compound; symmetry; case; method; remark; result
NbCo2Te3; P2_1/m; 2D form, 2 layers; r²SCAN+rVV10; -; "mean density of states in a window of roughly ±0.2 eV centred on E_F 0.351 states/eV per atom; maximum local spin moment 1.663 Bohr magnetons"
La3IrAu; Cmcm; (110) face, 11.9 Å film; PBEsol; -; mean density of states in a window of roughly ±0.2 eV centred on E_F 1.008 states/eV per atom
Mg3Pd4Al2; P-3m1; (11-20) face, 8.7 Å film; r2SCAN; doubtful; mean density of states in a window of roughly ±0.2 eV centred on E_F 0.440 states/eV per atom
VMo2B2; P4/mbm; (101) face, 8.2 Å film; HSE06; -; mean density of states in a window of roughly ±0.2 eV centred on E_F 0.319 states/eV per atom